Ca₃Fe₂O₄Cl₂ (I4/mmm, #139) by r2SCAN+rVV10 => energy of formation -2.45 eV/atom